InGaZnO₄ quenched into the amorphous state at 3 K ps⁻¹, O atom (bonded to 1 Ga and 3 Zn; 2.75 Å from the defect) at interstitial H (charge -1; as H on metal; nearest metals Zn at 1.8 Å, In at 2.0 Å, Zn at 2.1 Å, Ga at 3.1 Å and Ga at 3.4 Å) | LAK on r²SCAN geometries (remark: such values missed their lab check; a learned potential made the glass; usually not the lowest form at this charge; includes a lasting rearrangement of the glass) | nuclear quadrupole coupling constant C_Q of ¹⁷O 2.58 MHz